- BaPdNiAl (space group #160): HSE06 hybrid DFT formation energy per atom -0.56 eV atom⁻¹
- SrCaCd4O6 (space group #5): MACE-MPA-0+D3(BJ) (machine-learned potential) formation energy per atom -1.86 eV atom⁻¹